DFT results

| Crystal | Space group | System | Theory | Remark | Result |
|---|---|---|---|---|---|
| Aurivillius-phase SBT | Cmc2₁ | substitutional niobium impurity at the bismuth site, each chemical potential set to the energy per atom of the pure element | r2SCAN with HSE06 band edges | not checked against measurements | defect formation energy with E_F halfway between the VBM and CBM -4.60 eV; lowest-formation-energy charge state at midgap 2 e |
| cubic boron nitride | - | lithium interstitial, each chemical potential set to the energy per atom of the pure element | r2SCAN with HSE06 band edges | a lower state may be missing; not checked against measurements | defect formation energy with E_F halfway between the VBM and CBM 4.47 eV; lowest-formation-energy charge state at midgap 1 e |
| tetragonal rutile stannic oxide | - | substitutional zirconium impurity at the tin site, each chemical potential set to the energy per atom of the pure element | rev-vdW-DF2 with HSE06 band edges | not checked against measurements | defect formation energy with E_F halfway between the VBM and CBM -5.01 eV; lowest-formation-energy charge state at midgap 0.00 e |
| C-type yttrium(III) oxide | - | potassium interstitial, each chemical potential set to the energy per atom of the pure element | r2SCAN with HSE06 band edges | a lower state may be missing; not checked against measurements | defect formation energy with E_F halfway between the VBM and CBM 2.37 eV; lowest-formation-energy charge state at midgap 1 e |
| corundum (aluminium oxide) | - | substitutional antimony impurity at the aluminum site, each chemical potential set to the energy per atom of the pure element | rev-vdW-DF2 with HSE06 band edges | not checked against measurements | defect formation energy with E_F halfway between the VBM and CBM 8.41 eV; lowest-formation-energy charge state at midgap 0.00 e |
| 3R-molybdenum(IV) sulfide | R3m | nitrogen interstitial, each chemical potential set to the energy per atom of the pure element | r2SCAN+rVV10 with HSE06 band edges | a lower state may be missing; not checked against measurements | defect formation energy with E_F halfway between the VBM and CBM 2.62 eV; lowest-formation-energy charge state at midgap -1 e |
| monoclinic HfO2 | P21/c | interstitial Ag, with the pure elements as reservoirs | r2SCAN with HSE06 band edges | a lower state may be missing; not checked against measurements | defect formation energy with E_F halfway between the VBM and CBM 4.48 eV; lowest-formation-energy charge state at midgap 1 e |
| 2H-tungsten disulphide | - | substitutional bismuth impurity at the sulfur site, each chemical potential set to the energy per atom of the pure element | r2SCAN+rVV10 with HSE06 band edges | not converged with the cell's size; not checked against measurements | defect formation energy with E_F halfway between the VBM and CBM 2.75 eV; lowest-formation-energy charge state at midgap -1 e |
| sphalerite zinc(II) selenide | - | ruthenium interstitial, each chemical potential set to the energy per atom of the pure element | r2SCAN with HSE06 band edges | a lower state may be missing; not checked against measurements | defect formation energy with E_F halfway between the VBM and CBM 3.34 eV; lowest-formation-energy charge state at midgap 1 e |
| Al₇GaN₈ | Cm | substitutional lanthanum impurity at the gallium site, ordered structure, atoms exchanged with the bulk elements | r2SCAN with HSE06 band edges | not converged with the cell's size; not checked against measurements | defect formation energy with E_F halfway between the VBM and CBM 1.58 eV; lowest-formation-energy charge state at midgap 0.00 e |
| HfZrO₄ (HZO) | P-1 | substitutional nitrogen impurity at the oxygen site, ordered alloy, Wyckoff position 2i with 1 Hf, 2 Zr and 1 O neighbors at an average distance of 2.20 Å, chemical potentials of the pure elements | rev-vdW-DF2 with HSE06 band edges | not checked against measurements | defect formation energy with E_F halfway between the VBM and CBM 4.73 eV; lowest-formation-energy charge state at midgap -1 e |
| bixbyite indium sesquioxide | Ia-3 | silicon interstitial, each chemical potential set to the energy per atom of the pure element | HSE06 | a lower state may be missing; not checked against measurements | defect formation energy with E_F halfway between the VBM and CBM -4.78 eV; lowest-formation-energy charge state at midgap 4 e; defect formation energy of the +4 charge state for E_F at the valence band edge -9.99 eV |